Computed values

[r2SCAN + Boltzmann transport with a constant mean free path] SrPtIn (#62), r2SCAN-relaxed structure, b < a < c (remark: this method missed its lab check; the bands' parts of the mean Hall coefficient nearly cancel, so unequal scattering could change even its sign; so anisotropic that a polycrystal's value can lie far from the mean): effective carrier density derived from the magnitude of the averaged Hall coefficient at 295 K = 10.9 ×10²² cm⁻³, μ_H(295 K) per nm of mean free path = 0.304 cm²/Vs
[r2SCAN + Boltzmann transport with a constant mean free path] Zr2Ga (#140), cell and coordinates from the r²SCAN meta-GGA (remark: this method missed its lab check): effective carrier density derived from the magnitude of the averaged Hall coefficient at 295 K = 3.67 ×10²² cm⁻³, μ_H(295 K) per nm of mean free path = 1.39 cm²/Vs
[r2SCAN with spin–orbit coupling + Boltzmann transport with a constant mean free path] ZrTi2Ga4 (#139), cell and coordinates from the r²SCAN meta-GGA (remark: the same calculation in r2SCAN missed its lab check; so anisotropic that a polycrystal's value can lie far from the mean): effective carrier density derived from the magnitude of the averaged Hall coefficient at 295 K = 2.48 ×10²² cm⁻³, μ_H(295 K) per nm of mean free path = 1.87 cm²/Vs
[HSE06 + Boltzmann transport with a constant mean free path] BaIr2In9 (#191), cell and coordinates from the r²SCAN meta-GGA (remark: the same calculation in r2SCAN missed its lab check): effective carrier density derived from the magnitude of the averaged Hall coefficient at 295 K = 0.540 ×10²² cm⁻³, μ_H(295 K) per nm of mean free path = 2.69 cm²/Vs
[LAK + Boltzmann transport with a constant mean free path] Ir5Sn7 (#107), cell and coordinates from the r²SCAN meta-GGA (remark: the same calculation in r2SCAN missed its lab check): effective carrier density derived from the magnitude of the averaged Hall coefficient at 295 K = 0.442 ×10²² cm⁻³, μ_H(295 K) per nm of mean free path = 4.22 cm²/Vs
[PBEsol + Boltzmann transport with a constant mean free path] Li2AgSn (Fm-3m), r2SCAN structure (remark: the same calculation in r2SCAN missed its lab check; the lattice has imaginary phonons at 295 K in one or more functionals): effective carrier density derived from the magnitude of the averaged Hall coefficient at 295 K = 11.5 ×10²² cm⁻³, μ_H(295 K) per nm of mean free path = 0.528 cm²/Vs
[HSE06 + Boltzmann transport with a constant mean free path] LuCd3 (#63), r²SCAN geometry, c < a < b setting (remark: the same calculation in r2SCAN missed its lab check; the mean Hall coefficient's sign depends on the scattering that is assumed): effective carrier density derived from the magnitude of the averaged Hall coefficient at 295 K = 46.4 ×10²² cm⁻³, μ_H(295 K) per nm of mean free path = 0.0860 cm²/Vs
[LAK + Boltzmann transport with a constant mean free path] Zr5Ni4Al (P4/m), r2SCAN structure (remark: the same calculation in r2SCAN missed its lab check): effective carrier density derived from the magnitude of the averaged Hall coefficient at 295 K = 1.44 ×10²² cm⁻³, μ_H(295 K) per nm of mean free path = 2.08 cm²/Vs